* SrPbWMoO8 [I-4], on the lattice of BaSrWMoO8: DFT (r2SCAN) softest optical mode frequency at q = 0 (negative if unstable) 38.56 cm-1
* ScYNa₂S₄ [P3̄m1]: PET-OMat-S (machine-learned potential) formation enthalpy -1.8 eV per atom